Simulation summary

## zinc-blende Si0.5Ge0.5 [F-43m], boron atom occupying a germanium lattice site complexed with a gallium atom occupying a silicon lattice site (B_Ge–Ga_Si), ordered alloy structure
hybrid DFT (HSE06) results
spin magnetic moment in the -2 charge state: 0 μ_B

## layered LiRhO2(10-14) surface [R-3m], LiRhO2-terminated, with LiRhO2 beneath
DFT (r2SCAN) results
specific surface energy: 1.29 J m-2

## Ta2O3(TeO3)2 [P21/c], interstitial hydrogen (H_i)
DD-RSH-CAM results
(+/-) CTL above the VBM: 4.55 eV
(+/-) CTL below the CBM: 1.31 eV

## Sr3AlP3 [Cmce], strontium vacancy defect (Vac_Sr), 8f site at (0, 0.17, 0.15)
r²SCAN+rVV10 with HSE06 band edges results
number of singly occupied orbitals in the -1 charge state: 1
number of singly occupied orbitals in the -2 charge state: 0.00

## HfZrO4 [Pc], La on Hf's site next to Y on Hf's site, an ordered alloy
hybrid DFT (HSE06) results
pair binding energy (positive if bound) for Fermi level in the middle of the gap: -0.18 eV
pair binding energy (positive if bound) for Fermi level at the conduction band minimum: -0.18 eV
pair binding energy (positive if bound) for neutral pair from neutral constituents: 0.81 eV

## Sc5SiSe5 [C2/m]
DFT (r2SCAN) results
formation energy from the elements: -1.75 eV/atom

## ErCo2Si2 [I4/mmm], (101) surface, ending in half a plane of Er over Co
DFT (r2SCAN) results
specific surface energy: 2.41 J m-2

## aluminum nitride (AlN), hafnium atom occupying an aluminum lattice site complexed with a zirconium atom occupying an aluminum lattice site (Hf_Al–Zr_Al)
hybrid DFT (HSE06) results
remark: shallow levels aren't counted
max. stable charge state: 2 e
lowest stable net charge: -1 e

## indium phosphide (InP), carbon atom occupying a phosphorus lattice site complexed with an oxygen atom occupying a phosphorus lattice site (C_P–O_P)
hybrid DFT (HSE06) results
pair binding energy (positive if bound) for Fermi level at the valence band maximum: 0.49 eV
pair binding energy (positive if bound) for Fermi level in the middle of the gap: 0.49 eV
pair binding energy (positive if bound) for Fermi level at the conduction band minimum: 0.28 eV
pair binding energy (positive if bound) for neutral pair from neutral constituents: 1.64 eV

## LiNbO3-type zinc metagermanate [R3c], chromium atom occupying a zinc lattice site (Cr_Zn)
r²SCAN with HSE06 band edges results
remark: further charges may be stable
number of singly occupied orbitals in the +4 charge state: 0.00
number of singly occupied orbitals in the +3 charge state: 1
number of singly occupied orbitals in the +2 charge state: 2
number of singly occupied orbitals in the +1 charge state: 3

## Zr3Al3C5(0001) surface [P63/mmc], AlC-terminated, with Al beneath
DFT (r2SCAN) results
vacuum work function: 4.42 eV

## AgCuPO4 [Pbca], (001) surface, ending in Cu over 2 O, from the bulk band edges
DFT (r2SCAN) results
electron affinity (EA): 5.71 eV

## Ga5As3Se3 [Pmm2], fluorine atom occupying a selenium lattice site (F_Se), Wyckoff position 1b at (0, 0.5, 0.76)
DD-RSH-CAM results
(+/-) CTL above the VBM: 1.42 eV
(+/-) CTL below the CBM: 0.28 eV

## brannerite-type zinc metavanadate, self-trapped electron polaron
DFT (r2SCAN) results
self-trapping energy E_ST: 0.42 eV
depth of the level below the bottom of the conduction band: 1.14 eV
strain energy of the distorted lattice: 0.72 eV
hopping energy barrier E_hop: 0.13 eV

## W2NiP3 [C2/m]
DFT (r2SCAN) results
electronic density of states N(E_F) with SO coupling: 0.37 per eV per atom
cohesive energy E_c including the spin-orbit interaction: 5.40 eV/atom

## alpha-quartz silica, oxygen interstitial complexed with an oxygen interstitial (O_i–O_i)
PBE0 results
remark: O_i–O_i(-3) is lower with its parts further apart; O_i–O_i(-3) may not be converged
(2-/3-) CTL above the VBM: 7.46 eV

## Ba3Lu4O9(01-12) surface [R32], BaO-terminated, with O beneath, from the bulk band edges
DFT (r2SCAN) results
VBM depth below vacuum: 3.98 eV

## FePd2 [I4/mmm], dilute Mn solute
DFT (r2SCAN) results
remark: it replaces Fe; with a chemical potential of -0.19 eV for the replaced atom
solution energy E_sol (elemental solute reference): -0.77 eV

## ReO2F3 [P21/c], (100) surface, ending in F over O, from the bulk band edges
r²SCAN+rVV10 results
VBM depth below vacuum: 9.47 eV

## magnesium sulfide (MgS) [R3m], scandium atom occupying a magnesium lattice site (Sc_Mg), 3a (0, 0, 0.22)
r²SCAN with HSE06 band edges results
remark: further charges may be stable
number of singly occupied orbitals in the +1 charge state: 0.00
number of singly occupied orbitals in the 0 charge state: 1

## gallium arsenide (GaAs), boron atom occupying a gallium lattice site complexed with a silicon atom occupying an arsenic lattice site (B_Ga–Si_As)
DFT (r2SCAN) results
remark: B_Ga–Si_As(-1) can rearrange into a lower defect
pair binding energy (positive if bound) for (B_Ga-Si_As)[-] formed from B_Ga[0] + Si_As[-]: 0.27 eV

## Nb9PdAs7(11-20) surface [P-6], terminated by As (out of 3 As), with 2 Nb and Nb2As3 beneath
DFT (r2SCAN) results
vacuum work function: 4.09 eV

## alpha-lithium orthoborate, oxygen vacancy defect (Vac_O), site multiplicity 4, Wyckoff letter e, coordinates 0.47 0.14 0.4
r²SCAN with HSE06 band edges results
(2+/+) CTL above the VBM: 2.77 eV
(2+/+) CTL below the CBM: 4.50 eV
(+/0) CTL above the VBM: 3.42 eV
(+/0) CTL below the CBM: 3.85 eV
(0/-) CTL above the VBM: 6.62 eV
(0/-) CTL below the CBM: 0.65 eV

## 4H-silicon carbide, beryllium atom occupying a silicon lattice site complexed with interstitial fluorine (Be_Si–F_i)
hybrid DFT (HSE06) results
remark: Be_Si–F_i can rearrange into a lower defect
pair binding energy (positive if bound) for Fermi level in the middle of the gap: 1.60 eV
pair binding energy (positive if bound) for Fermi level at the conduction band minimum: -0.90 eV
pair binding energy (positive if bound) for neutral pair from neutral constituents: 4.26 eV